Formula	System	Functional	Remark	Nuclear quadrupole coupling constant C_Q of ⁷¹Ga [MHz]
low-density amorphous InGaZnO4 (4.75 g/cm³)	Ga atom (bonded to 4 O; 3.18 Å from the defect) at an O vacancy holding one H (charge +1; as H on metal; the missing O was bonded to 1 In, 1 Ga and 1 Zn; nearest metals Zn at 1.8 Å, Ga at 2.2 Å, In at 2.2 Å, Ga at 3.2 Å and Zn at 3.7 Å)	LAK on r²SCAN geometries	such values missed their lab check; a learned potential made the glass	24.4